First-principles data

2H-WTe$_{2}$, As-for-W substitution (AsW), 1/8 substitution; mTASK (remark: doubtful: the moment doesn't fit the electron count, so bands are partly filled on this k-mesh); net spin magnetization integrated over the cell 0.768 μB; largest atomic spin magnetic moment 0.489 μB
HfTaCN (R$\bar{3}$m), (11$\bar{2}$0) facet, 7.9 Å thin film; HSE06; WF 3.43 eV
Hf$_{2}$Si (I4/mcm), Ni-for-Hf substitution (NiHf), dopant: Ni, 25%; PBEsol+DMFT; largest screened d-shell local moment in the paramagnetic phase 0.061 μB; largest instantaneous d-shell moment m$_{inst}$ 1.049 μB
Nb$_{3}$Se$_{2}$ (I4/mmm), sheet, 3L; r2SCAN; N(E) within ~0.2 eV of E$_{F}$ 0.363 states/eV per atom